{"compound": "InGaZnO₄ in the amorphous state", "system": "In atom (bonded to 4 O; to 5 O without the defect; 2.29 Å from the defect) at an O vacancy (charge +2; the missing O was bonded to 2 In and 1 Zn; nearest metals In at 1.9 Å, In at 2.3 Å, Zn at 2.4 Å, Ga at 3.4 Å and Ga at 3.5 Å)", "method": "HSE06 on r2SCAN geometries", "remark": "such values missed their lab check, which had only other elements; a learned potential made the glass; includes a lasting rearrangement of the glass", "quadrupole coupling constant C_Q of ¹¹⁵In [MHz]": 216}